Simulation summary

## cubic thallium rhenium chloride Tl₂ReCl₆ [Fm3̄m]
GGA-PBEsol results
remark: not the ground state
largest spin moment on one atom: 1.874 μB

## (100) dittmarite-type KH₂MnPO₅ surface, slab thickness = 8.5 Å
LDA+U results
remark: not the ground state
largest spin moment on one atom: 4.667 μB

## rhombohedral VP₂S₆ [R3], isolated sheet, 1L
HSE06+D3(BJ) results
remark: doubtful: the run may have ended in a false, metastable or unconverged electronic or spin state
largest spin moment on one atom: 1.659 μB

## (100) monoclinic thallium copper bismuth chloride TlCuBiCl₆ surface [C2], slab thickness = 3.5 Å
GAM results
largest spin moment on one atom: 0.440 μB

## monoclinic sodium uranium sulfide Na₂US₃ [C2/m]
r²SCAN results
largest spin moment on one atom: 2.094 μB

## monoclinic sodium lithium zirconium oxide Na₂Li₂ZrO₄ [C2/m], neutral lithium self-interstitial, periodic cell with 27 atoms
GGA-PBEsol results
largest spin moment on one atom: 0.021 μB

## orthorhombic gadolinium aluminum oxide Gd₃AlO₆ [Cmc2₁]
r²SCAN results
largest spin moment on one atom: 6.751 μB

## (100) VLuO₃ perovskite surface, slab thickness = 8.3 Å
r²SCAN results
remark: doubtful: the result may have an error that comes from the set-up or the analysis
largest spin moment on one atom: 1.608 μB